{"compound": "B6RuYb2", "space_group": "Pbam", "method": "r2SCAN meta-GGA", "Fermi-level DOS projected onto Yb 5d orbitals (per eV per Yb atom)": 0.18, "Fermi-level DOS projected onto Yb 4f orbitals (per eV per Yb atom)": 2.84, "Fermi-level DOS projected onto Ru 4d orbitals (per eV per Ru atom)": 0.34, "Fermi-level DOS projected onto B 2p orbitals (per eV per B atom)": 0.088}
{"compound": "CScTeY", "space_group": "P-3m1", "method": "r2SCAN meta-GGA", "Fermi-level DOS projected onto Y 4d orbitals (per eV per Y atom)": 0.25, "Fermi-level DOS projected onto Sc 3d orbitals (per eV per Sc atom)": 0.11, "Fermi-level DOS projected onto C 2p orbitals (per eV per C atom)": 0.037, "Fermi-level DOS projected onto Te 5s orbitals (per eV per Te atom)": 0.001, "Fermi-level DOS projected onto Te 5p orbitals (per eV per Te atom)": 0.12}
{"compound": "Ti3Zn2Ga", "space_group": "Cmmm", "method": "r2SCAN meta-GGA", "Fermi-level DOS projected onto Ti 3d orbitals (per eV per Ti atom)": 0.68, "Fermi-level DOS projected onto Zn 3d orbitals (per eV per Zn atom)": 0.012, "Fermi-level DOS projected onto Ga 4s orbitals (per eV per Ga atom)": 0.006, "Fermi-level DOS projected onto Ga 4p orbitals (per eV per Ga atom)": 0.20}
{"compound": "B2Fe7Y3", "space_group": "R-3m", "method": "r2SCAN meta-GGA", "Fermi-level DOS projected onto Y 4d orbitals (per eV per Y atom)": 0.24, "Fermi-level DOS projected onto Fe 3d orbitals (per eV per Fe atom)": 0.32, "Fermi-level DOS projected onto B 2p orbitals (per eV per B atom)": 0.15}
{"compound": "GaVS2", "space_group": "P-6m2", "method": "r2SCAN meta-GGA", "Fermi-level DOS projected onto Ga 4s orbitals (per eV per Ga atom)": 0.24, "Fermi-level DOS projected onto Ga 4p orbitals (per eV per Ga atom)": 0.15, "Fermi-level DOS projected onto V 3d orbitals (per eV per V atom)": 0.88, "Fermi-level DOS projected onto S 3p orbitals (per eV per S atom)": 0.15}
{"compound": "IrMg3Y4", "space_group": "P4/mmm", "method": "r2SCAN meta-GGA", "Fermi-level DOS projected onto Y 4d orbitals (per eV per Y atom)": 1.05, "Fermi-level DOS projected onto Ir 5d orbitals (per eV per Ir atom)": 0.49}
{"compound": "Au14BiCa3", "space_group": "P3m1", "method": "r2SCAN meta-GGA", "Fermi-level DOS projected onto Ca 3d orbitals (per eV per Ca atom)": 0.18, "Fermi-level DOS projected onto Au 5d orbitals (per eV per Au atom)": 0.066, "Fermi-level DOS projected onto Bi 6s orbitals (per eV per Bi atom)": 0.028, "Fermi-level DOS projected onto Bi 6p orbitals (per eV per Bi atom)": 0.60}
{"compound": "Mn5RuV6", "space_group": "Immm", "method": "r2SCAN meta-GGA", "Fermi-level DOS projected onto V 3d orbitals (per eV per V atom)": 0.45, "Fermi-level DOS projected onto Mn 3d orbitals (per eV per Mn atom)": 0.34, "Fermi-level DOS projected onto Ru 4d orbitals (per eV per Ru atom)": 0.26}
{"compound": "CoPt", "space_group": "Cm", "method": "r2SCAN meta-GGA", "Fermi-level DOS projected onto Co 3d orbitals (per eV per Co atom)": 0.89, "Fermi-level DOS projected onto Pt 5d orbitals (per eV per Pt atom)": 0.36}
{"compound": "Br6Cs3Hg", "space_group": "Cmc2_1", "method": "r2SCAN+rVV10", "Fermi-level DOS projected onto Hg 5d orbitals (per eV per Hg atom)": 0.00, "Fermi-level DOS projected onto Br 4p orbitals (per eV per Br atom)": 0.071}
{"compound": "IrSiZr4", "space_group": "P4/mcc", "method": "r2SCAN meta-GGA", "Fermi-level DOS projected onto Zr 4d orbitals (per eV per Zr atom)": 1.24, "Fermi-level DOS projected onto Ir 5d orbitals (per eV per Ir atom)": 0.43, "Fermi-level DOS projected onto Si 3p orbitals (per eV per Si atom)": 0.21}
{"compound": "Fe3Ni12Rh", "space_group": "P4/mmm", "method": "r2SCAN meta-GGA", "Fermi-level DOS projected onto Fe 3d orbitals (per eV per Fe atom)": 0.37, "Fermi-level DOS projected onto Ni 3d orbitals (per eV per Ni atom)": 0.75, "Fermi-level DOS projected onto Rh 4d orbitals (per eV per Rh atom)": 1.36}
{"compound": "AcCe3La2N6", "space_group": "C2/m", "method": "r2SCAN meta-GGA", "Fermi-level DOS projected onto N 2p orbitals (per eV per N atom)": 0.032}
{"compound": "La7Ir2Sn2", "space_group": "Imm2", "method": "r2SCAN meta-GGA", "Fermi-level DOS projected onto La 5d orbitals (per eV per La atom)": 1.06, "Fermi-level DOS projected onto La 4f orbitals (per eV per La atom)": 0.098, "Fermi-level DOS projected onto Ir 5d orbitals (per eV per Ir atom)": 0.26, "Fermi-level DOS projected onto Sn 5s orbitals (per eV per Sn atom)": 0.015, "Fermi-level DOS projected onto Sn 5p orbitals (per eV per Sn atom)": 0.24}
{"compound": "BiNb4Se8", "space_group": "Imm2", "method": "r2SCAN meta-GGA", "Fermi-level DOS projected onto Bi 6s orbitals (per eV per Bi atom)": 0.11, "Fermi-level DOS projected onto Bi 6p orbitals (per eV per Bi atom)": 0.21, "Fermi-level DOS projected onto Nb 4d orbitals (per eV per Nb atom)": 0.81, "Fermi-level DOS projected onto Se 4p orbitals (per eV per Se atom)": 0.14}
{"compound": "BiCaPd2", "space_group": "Fm-3m", "method": "r2SCAN meta-GGA", "Fermi-level DOS projected onto Ca 3d orbitals (per eV per Ca atom)": 0.24, "Fermi-level DOS projected onto Pd 4d orbitals (per eV per Pd atom)": 0.28, "Fermi-level DOS projected onto Bi 6s orbitals (per eV per Bi atom)": 0.042, "Fermi-level DOS projected onto Bi 6p orbitals (per eV per Bi atom)": 0.61}